PBE+D3(BJ) predicts that Cd substituting for Cu in Ca2CuGe (space group Amm2) (16.7% Cd) has a DOS near E$_{F}$ (about ±0.4 eV) of 0.603 states/eV per atom.

r2SCAN+D3(BJ)-ATM gives the point defect Sc$_{Sn}$ (q = 0) (next to 6 Ag and 3 Sc) in SnAgSc (space group P31m, No. 157) (calculated in a cell of 27 atoms) a DOS near E$_{F}$ (about ±0.4 eV) of 0.502 states/eV per atom.

GGA-PBE predicts that TiAs (space group P63/mmc) has a DOS near E$_{F}$ (about ±0.4 eV) of 0.550 states/eV per atom.

r2SCAN+rVV10 predicts that beta-V$_{2}$H (space group C2/m, No. 12) has a DOS near E$_{F}$ (about ±0.4 eV) of 0.643 states/eV per atom.

LDA predicts that a neutral Sn vacancy (next to 3 Ge and 1 Si) in Sn2SiGe7 (space group Cm) (30-atom cell) has a DOS near E$_{F}$ (about ±0.4 eV) of 0.229 states/eV per atom.

LDA gives a neutral Ag vacancy (next to 8 Ag and 4 Zn) in MgAg6Zn (space group P4/mmm) (32-atom cell) a DOS near E$_{F}$ (about ±0.4 eV) of 0.289 states/eV per atom.

optB88-vdW predicts that AlInSbBi (space group Pmm2, No. 25) has a DOS near E$_{F}$ (about ±0.4 eV) of 0.316 states/eV per atom.

GGA-PBE predicts that TiZrN$_{2}$ (space group P4/mmm, No. 123) has a DOS near E$_{F}$ (about ±0.4 eV) of 0.426 states/eV per atom.

GGA-PBEsol gives AlSb (space group P1, No. 1) a DOS near E$_{F}$ (about ±0.4 eV) of 0.451 states/eV per atom.

GGA-PBEsol predicts that the point defect V$_{Fe}$ (q = 0) (next to 8 Fe and 4 Pt) in PdPt$_{3}$Fe$_{12}$ (space group I4/mmm, No. 139) (calculated in a cell of 32 atoms) has a DOS near E$_{F}$ (about ±0.4 eV) of 1.138 states/eV per atom, a spin polarization near E$_{F}$ of -35.27 %, a net magnetic moment of the simulation cell (spin only) of 63.39 μ_B and a max. atomic spin moment m$_{s}$ of 2.750 μ_B.

PBE+D3(BJ) predicts that the point defect Sb$_{Te}$ (site 2 of 3) in PtTiSTe$_{3}$ (space group Pm, No. 6) (1 in every 12 substituted) has a DOS near E$_{F}$ (about ±0.4 eV) of 0.287 states/eV per atom.

r²SCAN predicts that Sn$_{2}$HgAg$_{5}$ (space group Pm, No. 6) (remark: doubtful: the k-mesh, or the interpolation on it, may be too coarse) has a DOS near E$_{F}$ (about ±0.4 eV) of 0.242 states/eV per atom.